Formula & Symmetry & Case & Functional & Remark & Result & lab value \\
\hline
C12H12Cl4AgN2 & P-1 & on the lattice of C12H12Cl4CuN2 & LDA & doubtful: a missing or small moment may come from starting with too little spin, or none & computed electronic band gap 0.00 eV & - \\
Ti4W5 & I4/mmm & - & r2SCAN & - & near-Fermi-level density of states (DOS, window half-width ≈ 0.2 eV) 1.180 states/eV per atom; isotropic shear modulus μ (Hill approximation) 60.93 GPa; VRH Young's modulus 166.1 GPa; single-crystal elastic constant C11 290.4 GPa; single-crystal elastic constant C12 158.2 GPa; single-crystal elastic constant C13 148.1 GPa & - \\
U3As4 & I-43d & - & PBEsol & - & enthalpy of formation -0.67 eV per atom & formation enthalpy -720 kJ/mol (298 K) \\
IrCoPbO6 & P-31m & - & HSE06 & - & maximum site-projected spin moment 0.930 μB & - \\
Li5PS & P4/mmm & - & HSE06 & - & computed smallest direct gap 2.880 eV; orientationally averaged effective hole mass (harmonic average) 0.423 m₀ & - \\
CrNb2AlC3 & R3m & - & PET-OMat-S (machine-learned potential) & without LO-TO splitting & highest phonon wavenumber at q = 0 (without LO–TO splitting) 713 cm-1 & - \\
Ge5STe4 & Imm2 & - & B3LYP & - & computed smallest direct gap 1.108 eV & - \\
V6SnSb & Pm-3 & - & PBEsol & - & lowest optical phonon frequency at Γ (imaginary shown as negative) 103.8 cm-1 & - \\
Sc4ZrFe5 & P4/mmm & at 6 GPa & MS-PBEl & doubtful & spin polarization near the Fermi level -55.95 % & - \\
Si2CAs4 & Aea2 & - & HSEsol & - & computed electronic band gap 0.32 eV & - \\
CoSi2 & Pnnm & - & PET-OMat-S (machine-learned potential) & - & enthalpy of formation -0.21 eV per atom & CoSi2 (Fm-3m): formation enthalpy -24.6 kcal/mol, or -0.356 eV/atom (298 K) \\
HfCo8 & I4/mmm & spins alternating (001) planes & r2SCAN & - & net spin moment 0.00 μB/atom & - \\
BaZnCd6 & P4/mmm & - & r2SCAN & - & lattice parameter a 4.701 angstrom; unit-cell parameter c 9.281 angstrom; calculated density 7.103 g cm⁻³; mean NN distance 2.909 angstrom; shortest Zn–neighbor distance in the first coordination shell 2.786 angstrom; largest Zn–ligand distance in the first coordination shell 2.786 angstrom & - \\
HfVMoGa4 & I-4m2 & - & r2SCAN & - & calculated density 9.243 g cm⁻³; mean NN distance 2.586 angstrom; lattice parameter a 6.445 angstrom; unit-cell parameter c 5.226 angstrom; ⟨dNN⟩ (Hf site, 4-fold coordination) 2.771 angstrom & - \\
K2CuC2O6 & Fdd2 & at 9 GPa & r2SCAN+D3(BJ) & doubtful: the result may have an error that comes from the set-up or the analysis & orientationally averaged effective hole mass (harmonic average) 4.607 m₀ & - \\
TaNb2Mo3 & I4/mmm & I4/mmm order with 67% unlike pairs & HSE06 & doubtful: it includes the strain energy of another functional's geometry & enthalpy of formation -0.16 eV per atom & - \\